Computed values

At the LAK on r2SCAN geometries level, an O atom (bonded to 2 In and 2 Ga; 3.54 Å from the defect) at an O vacancy holding two H (charge 0; as two H on metals; the missing O was bonded to 1 In and 2 Ga; nearest metals Ga at 2.1 Å, In at 2.1 Å, Ga at 2.4 Å, Ga at 3.2 Å and In at 3.7 Å) in a-InGaZnO (In:Ga:Zn = 3:2:1) (remark: such values missed their lab check; a learned potential made the glass) shows a nuclear quadrupole coupling constant C_Q of ¹⁷O of 3.08 MHz. According to HSE06 (partly with r2SCAN force constants) + T-matrix and Boltzmann transport, substitutional Sr on the Si site in β-silicon nitride (charge -2, Sr relaxed off the site, like an interstitial beside a vacancy, no free-carrier scattering, 1e20 defects/cm³, 300 K, relaxation-time approximation) (remark: the same calculation in r2SCAN missed its lab check on dopants that give free carriers; the defect's scattering is probably a little low; this method makes the pure crystal's conductivity far too high) has a frequency below which phonons contribute 50% of κ_L of 3.2 THz and a phonon MFP at 50% thermal conductivity accumulation of 120 nm. At the RPBE ΔSCF on r2SCAN+rVV10 geometries level, a surface Cu atom (bonded to H and 9 Cu; level with the adsorbate-free surface's top heavy atom; one of 3 alike) beside reacted SbH3 (split into H2Sb (on Cu) and H (on Cu)) on bare Cu(111) (coverage 1.14 per nm²) (remark: its lab check passed, but had no case like this; other products may be lower) shows a Cu 2p3/2 core-level binding energy (CLBE, Fermi-level reference, aligned to one measured peak) of 932.70 eV and a Cu 2p3/2 core-level shift with respect to the substrate line of -0.11 eV. According to binary-encounter-Bethe (BEB) theory on G0W0 levels//ωB97X-D3(BJ), gaseous TiCl(OMe)2 (name: chlorodimethoxotitanium) (remark: not checked against measurements) has a total EI cross section (8 eV) of 0.00287 Å², a total EI cross section (10 eV) of 0.112 Å², a total EI cross section (12 eV) of 0.616 Å², a total EI cross section (15 eV) of 2.52 Å², a total EI cross section (20 eV) of 6.10 Å² and a total EI cross section (30 eV) of 11.3 Å².